DFT results

With DFT-PBE, we obtain for GeSiC2 (P3m1, no. 156) a formation energy from the elements of 0.09 eV per atom.
With DFT-PBEsol, we obtain for NbZrN2 (P4/mmm, no. 123) (+2% uniaxial strain along [001]) a mean transverse strain ε_trans of -0.292 %.
Calculations on a two-dimensional crystal of InTe (on the lattice of InSe) with MACE-MPA-0 (machine-learned potential) (remark: without LO-TO splitting) yield a highest optical phonon frequency at Γ of 210 cm-1.
Calculations on MnC2O6 (P21/c, no. 14) (+2.4% biaxial strain in the (001) plane, other dimensions held) with r²SCAN+D3(BJ) yield a maximum atom-resolved spin moment of 3.016 μ_B, a strain energy of 1.298 meV atom⁻¹ and an avg. in-plane stress (+ = tension) of 1.098 GPa.
With MACE-MPA-0 (machine-learned potential), we obtain for ZnCdO2 (P-4m2, no. 115) a mean atomic volume of 14.5 Å³/atom.
With PET-MAD-S 1.6 (machine-learned potential), we obtain for a sheet of InBr (remark: without LO-TO splitting) a highest optical phonon frequency at Γ of 141 cm-1.
Calculations on MoWS4 (P-6m2, no. 187) (-3% biaxial strain in the (0001) plane) with PBE+D3(BJ) yield a unit-cell parameter a of 3.056 Å, a lattice parameter c of 12.23 Å, a calculated density of 6.850 g/cm³, a nearest-neighbor distance averaged over all atoms of 2.385 Å, a min. W–1NN distance of 2.390 Å and a maximum first-shell W–neighbour separation r_max of 2.390 Å.
With DFT-r2SCAN, we obtain for GeSnO4 (P21/c, no. 14) a frequency of the lowest Γ-point optical mode (negative values denote imaginary frequencies) of 138.1 cm-1.
With vdW-DF-cx, we obtain for MoWO6 (Cmm2, no. 35) (remark: doubtful: it includes the strain energy of another functional's geometry) a formation energy from the elements of -2.11 eV per atom.
With TPSS, we obtain for WO3 (Cmcm) an average electron effective mass of 0.37 m_e. In experiments on WO3 (P21/c), the electron mass is 0.9 m_e (298 K, approximate value).
With GLLB-SC, we obtain for a two-dimensional crystal of MoSeTe (+1.2% biaxial strain in its plane) an average electron effective mass of 0.48 m_e.
With DFT (LDA), we obtain for cubic CaRuO3 (Pm-3m) (on the lattice of SrRuO3) an electronic density of states near the Fermi level (within about 0.2 eV) of 0.839 states/eV per atom, a spin polarization P close to the Fermi level of 14.44 % and a maximum atom-resolved spin moment of 0.607 μ_B.